First-principles data

DFT-r2SCAN gives niobium interstitial migration in TiAlN2 (I41/amd, no. 141) (chemically ordered alloy) a Bader charge on Nb at the saddle point of 0.90 e, a Nb magnetic moment at the saddle point of 0 μ_B, a relaxation volume ΔV_rel at the transition state of 29.2 Å³, a d_min(Nb-N) at the TS of 1.96 Å and a d_min(Nb-Al) at the TS of 2.25 Å.